Computed values

We ran DFT (r2SCAN) on the (10-10) surface plane of hexagonal TaFeGe in P-62m, #189 (10.7 Å thick layer) (remark: doubtful) and found that its specific surface energy is 1.9 J m⁻².

We ran MS-B86bl on the (10-10) surface plane of trigonal CaMgPt2Al2 in P-3m1, #164 (3.8 Å thick layer) (remark: doubtful: it includes the strain energy of another functional's geometry) and found that its specific surface energy is 1.6 J m⁻².

When the (100) surface of NbMo4 in I4/m (3.5 Å film) is calculated with PET-OMat-S (machine-learned potential), the specific surface energy is 2.8 J m⁻².

We ran HSEsol on the (10-10) surface plane of hexagonal Pd6Sb2P in P-62m, #189 (18.0 Å thick layer) (remark: doubtful: it includes the strain energy of another functional's geometry) and found that its specific surface energy is 0.8 J m⁻².

When the (1 1 0) surface plane of cubic Fr2RbLuF6 in Fm-3m, #225 (6.8 Å thick layer) is calculated with HISS (remark: doubtful: it includes the strain energy of another functional's geometry), the specific surface energy is 0.2 J m⁻².

When the (0 1 0) surface plane of monoclinic Bi2InO4F in C2/m, #12 (3.4 Å thick layer) is calculated with vdW-DF-cx (remark: doubtful: it includes the strain energy of another functional's geometry), the specific surface energy is 0.9 J m⁻².

When the (11-20) surface of YNi2CuGa4 in R-3m (6.1 Å film) is calculated with DFT (LDA) (remark: doubtful: it includes the strain energy of another functional's geometry), the specific surface energy is 1.4 J m⁻².

We ran DFT-PBEsol on the (11-20) surface plane of rhombohedral LaOH in R-3m, #166 (10.0 Å thick layer) and found that its specific surface energy is 0.9 J m⁻².